compound  space group  functional  electron MFP at room temperature from r²SCAN [nm]
As$_{2}$Co$_{2}$Na  I4/mmm  phonons alone in r2SCAN, at 300 K  6.7
Cu$_{2}$PdTe  I4/mmm  phonons alone in r2SCAN, at 300 K  4.4
Ti3BeB4C  Amm2  phonons alone in r2SCAN, at 300 K  27.9
CaCo$_{2}$Si$_{2}$  I4/mmm  phonons alone in r2SCAN, at 300 K  14.7
In$_{3}$S$_{4}$  Fd$\bar{3}$m  phonons alone in r2SCAN, at 300 K  1.8
SmMg3Bi  P4/nmm  phonons alone in r2SCAN, at 300 K  7.6
Ir$_{3}$MgRu$_{2}$  P4mm  phonons alone in r2SCAN, at 300 K  5.3
AlHf$_{2}$NSi$_{2}$Zr$_{3}$  C2/c  phonons alone in r2SCAN, at 300 K  3.8
BiSc$_{6}$Se$_{5}$  C2/m  phonons alone in r2SCAN, at 300 K  2.5
AgLiSb  F$\bar{4}$3m  phonons alone in r2SCAN, at 300 K  9.8
ScTi3C4  Pm-3m  phonons alone in r2SCAN, at 300 K  13.3
MgCu2Ge  P63/mmc  phonons alone in r2SCAN, at 300 K  8.3
VB2  I41/amd  phonons alone in r2SCAN, at 300 K  6.0
B$_{8}$HgTi$_{5}$  Pmmm  phonons alone in r2SCAN, at 300 K  12.8
Pt4Zn3Ga  Pmmm  phonons alone in r2SCAN, at 300 K  27.1
B$_{8}$Hf$_{3}$SnTi$_{2}$  P$\bar{6}$m2  phonons alone in r2SCAN, at 300 K  25.9
AsLi$_{6}$Pd$_{5}$  C2/m  phonons alone in r2SCAN, at 300 K  19.8
B$_{2}$CLaPt$_{2}$  I4/mmm  phonons alone in r2SCAN, at 300 K  5.1
Au$_{9}$RhY$_{5}$  I4mm  phonons alone in r2SCAN, at 300 K  11.4
AlB$_{4}$Dy  P6/mmm  phonons alone in r2SCAN, at 300 K  9.7
Al$_{3}$Cu$_{2}$Dy  P6/mmm  phonons alone in r2SCAN, at 300 K  14.0
As$_{3}$Pd  Im$\bar{3}$  phonons alone in r2SCAN, at 300 K  4.2
N$_{4}$ScZr$_{3}$  Pm$\bar{3}$m  phonons alone in r2SCAN, at 300 K  6.7
GaPt  Pnma  phonons alone in r2SCAN, at 300 K  15.4